{"compound": "wurtzite-derived Mg2SbN3", "method": "DD-RSH-CAM with spin-orbit coupling", "computed bandgap energy [eV]": 3.33}
{"compound": "ScMgSn", "space_group": "I4/mmm", "method": "r2SCAN meta-GGA", "D_calc [g/cm³]": 4.54, "energy above the lowest-energy combination of other phases [meV/atom]": -20, "cohesion energy [eV atom⁻¹]": 3.53, "DOS at the Fermi level [per eV per atom]": 0.32}
{"compound": "half-Heusler TaRuSb", "method": "MPB, on r2SCAN with the gap of HSE06", "remark": "the shortest wavelength that was tried", "shortest wavelength with anomalous dispersion in a waveguide [nm]": 1064}
{"compound": "V3S4 (trivanadium tetrasulfide)", "space_group": "C2/m", "method": "HSE06 hybrid DFT", "computed bandgap energy [eV]": 0.34}
{"compound": "Ca2VN3", "space_group": "C2/c", "method": "HSE06 hybrid DFT", "HSE06 BTE lattice thermal conductivity κ_L in the best-conducting direction at 300 K [W/(m K)]": 3.33}
{"compound": "ZrNiGa", "space_group": "P-62m", "method": "r2SCAN meta-GGA", "magnetic moment [Bohr magnetons per atom]": 0.00}
{"compound": "CsY(SeO3)2", "space_group": "Pa-3", "system": "(201) surface", "method": "r2SCAN meta-GGA", "remark": "perhaps lowered by a distortion", "surface energy per unit area [J m-2]": 0.69}
{"compound": "Co3B (tricobalt boride)", "space_group": "Pnma", "method": "r2SCAN meta-GGA", "computed bandgap energy [eV]": 0.00, "experiment": "band gap 0 eV (a metal, no gap)"}
{"compound": "InNb3O9", "space_group": "P21", "method": "DFT (PBEsol)", "computed E_g^dir [eV]": 2.87, "computed electronic band gap E_g with SOC included [eV]": 2.75}
{"compound": "Ba2CrNbO6", "space_group": "P63/mmc", "method": "r2SCAN+U", "modulus of elasticity in shear [GPa]": 91, "tensile modulus [GPa]": 228}
{"compound": "Li2Y4InGe4", "space_group": "C2/m", "method": "r2SCAN meta-GGA", "ΔE_f [eV atom⁻¹]": -0.84}
{"compound": "In3GaSb4", "space_group": "I-42m", "method": "HSE06+D3", "magnetic moment [Bohr magnetons per atom]": 0.00}
{"compound": "PbLu2Te4", "space_group": "P2/m", "method": "r2SCAN+rVV10", "computed bandgap energy [eV]": 1.41}
{"compound": "TmZnSn2", "space_group": "P4/nmm", "system": "compare: mixture", "method": "DFT (PBEsol)", "remark": "4f levels left out", "PBEsol equilibrium volume [A^3/atom]": 21.80, "formation energy calculated with the PBEsol functional [eV atom⁻¹]": -0.464}
{"compound": "Ce2Co2Ge2C", "space_group": "C2/m", "method": "r2SCAN meta-GGA", "max. atomic moment [Bohr magnetons]": 0.78, "magnetization [T]": 0.00, "Fermi-level spin polarization magnitude [%]": 0.00}
{"compound": "B-ditantalum pentoxide", "space_group": "C2/c", "method": "r2SCAN+rVV10", "largest longitudinal-mode acousto-optic figure of merit [10⁻¹⁵ s³/kg]": 4.92, "max. Brillouin FOM (n⁷p²/ρv) [10⁻⁹ m² s/kg]": 267, "orientation-averaged dn/dp [10⁻³ per GPa]": 3.01, "maximum stress-optic coefficient [per TPa]": 11.06}
{"compound": "Cu2ZnSnSe2S2", "space_group": "Fmm2", "method": "r2SCAN, harmonic", "max. phonon freq. (r2SCAN) [1/cm]": 329, "ω_min at cell-doubling q-points (r2SCAN, negative if imaginary) [1/cm]": 46, "upper bound over lower bound of the lowest forbidden phonon frequency range (DFT-r2SCAN, 1 if there is none)": 1.04, "RMS displacement of Sn along one axis at 0 K (r2SCAN) [Å]": 0.0385, "average vibrational frequency of Sn (r2SCAN) [1/cm]": 139, "tin mean force constant ⟨F⟩ calculated with r2SCAN [N/m]": 187}
{"compound": "Nb6Co7 mu phase", "method": "r2SCAN+rVV10", "modulus of elasticity in shear [GPa]": 83, "tensile modulus [GPa]": 221}
{"compound": "Ag3SbS4", "space_group": "Pmn21", "method": "ensemble Monte Carlo (on r2SCAN's valleys corrected by HSE06)", "average electron velocity over the first 50 nm at 20 kV/cm [10⁷ cm/s]": 0.99, "electron drift velocity at 20 kV/cm [10⁷ cm/s]": 1.236}
{"compound": "LaPtBr", "space_group": "P-3m1", "method": "r2SCAN meta-GGA", "modulus of elasticity in shear [GPa]": 8, "tensile modulus [GPa]": 21}
{"compound": "MgAl7", "space_group": "Fm-3m", "method": "DFT-LDA", "modulus of elasticity in shear [GPa]": 43, "tensile modulus [GPa]": 109}
{"compound": "Cr3Si-type trimolybdenum silicide (321) surface", "method": "r2SCAN meta-GGA", "surface energy per unit area [J m-2]": 2.94}
{"compound": "TmZnAsO", "space_group": "P4/nmm", "method": "r2SCAN meta-GGA", "bulk elastic modulus [GPa]": 88}
{"compound": "Bi2OS2", "space_group": "P4/nmm", "method": "PBEsol, with HSE06's band energies", "share of electron resistivity from LA and TA phonon scattering (nearest 5%) [%]": 5, "electron transport relaxation time τ_e [fs]": 28, "best-axis electron mobility from a full-matrix-element calculation [cm² V⁻¹ s⁻¹]": 450, "magnitude of the Seebeck coefficient at an electron concentration of 10¹⁸ cm⁻³ in that model [μV/K]": 430, "HSE06 electron DOS effective mass [mₑ]": 1.10, "μ_n (basal plane) [cm² V⁻¹ s⁻¹]": 450}